Simulation summary

optB88-vdW//rev-vdW-DF2 run on Cl loss from MoCl4* to give MoCl3* and Cl* on the Si-terminated (110) facet of Mo3Si already carrying 5.9 I adatoms per nm², periodic surface cell of 1.35 square nanometres (remark: the same calculation in rev-vdW-DF2 missed its lab check on clean surfaces' barriers; it binds differently on the clean surface) finished: energy of the transition state less that on the clean surface, both relative to the gas = 3.41 eV
RPBE//rev-vdW-DF2 run on elementary step HCHO(ad) → HCO(ad) + H(ad) on acac-modified Mo(110) (ligand density 2.3 nm⁻²), 1.75 nm² cell, acac: acetylacetonate (remark: the layer has a lower arrangement that the search missed; the clean surface's cell may differ in width) finished: energy of the transition state less that on the clean surface, both relative to the gas = 0.47 eV
optB88-vdW//rev-vdW-DF2 run on the reaction CH3OH* → CH3* + OH* on Rh(211) precovered with 1.7 (Cp) per nm², 1.78 nm² cell (remark: the same calculation in rev-vdW-DF2 missed its lab check on clean surfaces' barriers; the layer rearranges into a higher form than its reference, and a lower one may exist; the search may have missed a lower arrangement of the layer; the clean surface's cell may differ in width) finished: energy of the transition state less that on the clean surface, both relative to the gas = 0.41 eV
rev-vdW-DF2 run on the reaction SiHCl3* → SiHCl2* + Cl* on Si-terminated PtSi(011) (axes b < a < c) precovered with 3.8 CH2CHCH2 per nm², 1.58 nm² cell (remark: this method missed its lab check on clean surfaces' barriers; the barrier may be too high, as the path starts above the reactants' lowest state; the layer rearranges into a higher form than its reference, and a lower one may exist; DFT didn't follow the whole path; the clean surface's value is doubtful) finished: energy of the transition state less that on the clean surface, both relative to the gas = 0.98 eV